According to DFT-r2SCAN, Bi diffusion along the Σ11 (113)[1-10] symmetric tilt grain boundary in fcc Cu (remark: this method missed its lab check) has an activation energy for diffusion along [11̄0] (including any defect formation energy) of 1.26 eV, an activation energy for diffusion along [332̄] (including any defect formation energy) of 1.47 eV, an activation energy difference relative to bulk diffusion, along the easiest direction of -0.20 eV and a ΔQ + E_seg for the direction of lowest activation energy, with ΔQ = Q_gb − Q_bulk of -0.79 eV.
According to DFT-r2SCAN, boundary diffusion of Mg in hcp Ru along the (101̄1)[12̄10] symmetric tilt boundary (remark: this method missed its lab check) has an activation energy for diffusion along [12̄10] (including any defect formation energy) of 3.57 eV, an activation energy for diffusion along [101̄2̄] (including any defect formation energy) of 4.19 eV, an activation energy difference relative to bulk diffusion, along the easiest direction of -1.33 eV and a ΔQ + E_seg for the direction of lowest activation energy, with ΔQ = Q_gb − Q_bulk of -1.63 eV.
According to DFT-PBEsol, P diffusion in fcc Ir along the Σ3 (111) symmetric tilt grain boundary with tilt axis [11̄0] (remark: the same calculation in r2SCAN missed its lab check) has an activation energy for diffusion along [11̄0] (including any defect formation energy) of 2.33 eV, an activation energy for diffusion along [112̄] (including any defect formation energy) of 2.33 eV, an activation energy difference relative to bulk diffusion, along the easiest direction of -0.25 eV and a ΔQ + E_seg for the direction of lowest activation energy, with ΔQ = Q_gb − Q_bulk of -0.45 eV.